r²SCAN+U run on NiGeO3 (R3c, no. 161) finished: largest local moment = 1.68 μ_B, μ_0M_s = 0.00 T, FM stabilisation energy against the most favourable competing order = -2 meV per magnetic atom
r²SCAN+U run on HfV2O6 (C2/m, no. 12) finished: largest local moment = 0.73 μ_B, μ_0M_s = 0.00 T, FM stabilisation energy against the most favourable competing order = -1 meV per magnetic atom
r²SCAN run on CaMnC (P42/nnm) finished: largest local moment = 2.96 μ_B, μ_0M_s = 0.00 T, absolute DOS spin polarization at E_F = 0.00 %, FM stabilisation energy against the most favourable competing order = -129 meV per magnetic atom
r²SCAN+rVV10 run on Gd2RuPt (P4/mmm, no. 123) finished: largest local moment = 7.09 μ_B, μ_0M_s = 1.99 T, absolute DOS spin polarization at E_F = 1 %